Computed values

Q: What does N12 give for Y3Sb2Se (space group P-3m1)?
A: The calculated bandgap is 0.00 eV.

Q: What does DFT-HSE06 give for a (110)-oriented Zn5Ir4 surface (space group I4/mmm) (16.9-Å-thick slab)?
A: The calculated bandgap is 0.00 eV.

Task: estimate the DFT-PBEsol result for a (110)-oriented film of Zn2Mg3Sr4 (roughly 8 angstroms thick, using the ordered phase's crystallographic axes, outermost zinc atoms replaced by indium).
Answer: calculated bandgap 0.00 eV

Task: estimate the HSE12 result for GaZnRhIr (space group F-43m).
Answer: calculated bandgap 0.00 eV

Task: estimate the HISS result for a (100)-oriented NiPt4Co3 surface (space group I4/mmm) (3.8-Å-thick slab).
Answer: calculated bandgap 0.00 eV

Q: What does HSEsol give for NiMoTi4 (space group P4/mmm)?
A: The calculated bandgap is 0.00 eV.

Q: What does DFT-HSE06 give for a (100)-oriented Nb2SnBaO8 surface (space group C2/m) (13.5-Å-thick slab)?
A: The calculated bandgap is 2.85 eV.

Q: What does DFT (LDA) give for a (001)-oriented film of PtCo (ca. 7 Å thick, outermost platinum exchanged for nickel)?
A: The calculated bandgap is 0.00 eV.